* trigonal Ga2Al4AsBi5 (P3m1): DFT (LDA) volume 30.0 Å^3/atom